crystal	symmetry	system	functional	remark	result
isolated Sb atom on defective free-standing ML 1T-TiS₂ (one V_S, upper S sublayer)	-	-	HSE06+rVV10 on r²SCAN+rVV10 geometries	the same calculation in r2SCAN+rVV10 missed its lab check	E_ads at the most favorable site, referenced to the isolated atom, positive for binding 2.28 eV; transition-state energy for penetration relative to the free atom 0.69 eV; ΔE at the most stable site, relative to an adatom on the defect-free sheet -1.00 eV; energy change from an adatom on the pristine sheet to the transition state for crossing the sheet 1.97 eV
one Sb atom on free-standing monolayer 1H-MoS2 with three empty S columns about one ring	-	-	RPBE on r²SCAN+rVV10 geometries	the same calculation in r2SCAN+rVV10 missed its lab check	E_ads at the most favorable site, referenced to the isolated atom, positive for binding 3.66 eV; transition-state energy for penetration relative to the free atom -1.43 eV; ΔE at the most stable site, relative to an adatom on the defect-free sheet -3.86 eV; energy change from an adatom on the pristine sheet to the transition state for crossing the sheet -1.63 eV
one Cd atom on free-standing monolayer h-BN with a six-atom hole (one ring)	-	-	HSE06+rVV10 on r²SCAN+rVV10 geometries	the same calculation in r2SCAN+rVV10 missed its lab check	E_ads at the most favorable site, referenced to the isolated atom, positive for binding 2.20 eV; ΔE at the most stable site, relative to an adatom on the defect-free sheet -2.03 eV
lone tungsten atom on a free-standing one-layer 1T-TiS₂ membrane with two S vacancies, one in each face and as near each other as possible	-	-	rev-vdW-DF2 on r²SCAN+rVV10 geometries	the same calculation in r2SCAN+rVV10 missed its lab check; the empty opening is metastable; a lower state that displaces an atom of the sheet isn't counted	E_ads at the most favorable site, referenced to the isolated atom, positive for binding 6.38 eV; ΔE at the most stable site, relative to an adatom on the defect-free sheet -0.25 eV
single Hf atom on freestanding monolayer 1H-MoS₂ with an O_S substitutional defect in the upper face	-	-	r²SCAN+rVV10	this method missed its lab check; a lower state that displaces an atom of the sheet isn't counted	E_ads at the most favorable site, referenced to the isolated atom, positive for binding 4.49 eV; energy relative to bulk Hf at its deepest site 2.19 eV; ΔE at the most stable site, relative to an adatom on the defect-free sheet -1.70 eV
Al	Fm3̄m	substitutional-interstitial Mo-H pair (Mo on the Al site), supercell with 108 lattice sites	RPBE on rescaled r²SCAN geometries	not checked against measurements; takes r2SCAN's k-mesh correction, which is too large for this functional	binding energy E_b in the most energetically favorable arrangement identified (positive values indicate attraction) 0.172 eV
lone Sr atom on a substrate-free pristine 1T-ZrS₂ single layer	-	-	rev-vdW-DF2 on r²SCAN+rVV10 geometries	the same calculation in r2SCAN+rVV10 missed its lab check	E_ads at the most favorable site, referenced to the isolated atom, positive for binding 3.79 eV
Cu	Fm3̄m	substitutional-interstitial Mn-N pair (Mn on the Cu site), supercell with 108 lattice sites	r²SCAN	not checked against measurements	binding energy E_b in the most energetically favorable arrangement identified (positive values indicate attraction) 0.574 eV